amorphous phase of In-Ga-Zn-O with 2:1:2 cation stoichiometry, Ga atom (bonded to 4 O; 2.93 Å from the defect) at interstitial H (charge +1; as a hydroxyl; nearest metals Ga at 2.3 Å, Zn at 2.4 Å, Ga at 2.5 Å, Ga at 2.9 Å and In at 3.3 Å) / DFT (r2SCAN) (remark: not checked against measurements; a learned potential made the glass; includes a lasting rearrangement of the glass; without the cell's charged background, about 0.2 eV higher per unit of positive charge; with the core hole its sign may differ) / Ga 1s BE shift (initial state only) vs. mean Ga BE of the defect-free film 0.20 eV / initial-state Ga 1s core-level shift (CLS) from the same atom's binding energy in the pristine structure 0.02 eV
non-crystalline InGaZnO4 formed by cooling at 270 kelvin per picosecond, Ga atom (neighbours O at 1.89, 1.92, 1.95 and 2.01 Å; H at 1.67 Å; nearest metal Ga at 3.00 Å; 1.67 Å from the defect) at interstitial H (charge -1; as H on metal; nearest metals Ga at 1.7 Å, Zn at 1.8 Å, Zn at 2.6 Å, In at 3.0 Å and Ga at 3.1 Å) / DFT (r2SCAN) (remark: not checked against measurements; a learned potential made the glass; usually not the lowest form at this charge; without the cell's charged background, about 0.2 eV higher per unit of positive charge; with the core hole its sign may differ) / Ga 1s BE shift (initial state only) vs. mean Ga BE of the defect-free film -0.01 eV / initial-state Ga 1s core-level shift (CLS) from the same atom's binding energy in the pristine structure -0.22 eV